Simulation summary

Task: estimate the DFT (r2SCAN) result for La2FeIr4P3 in P-4m2, tetragonal.
Answer: resistivity times mean free path along worst axis 98.8 ×10⁻¹⁶ Ω m²

Q: What does DFT (r2SCAN) give for La3YCu4 in P4/mmm?
A: The resistivity times mean free path along worst axis is 16.8 ×10⁻¹⁶ Ω m².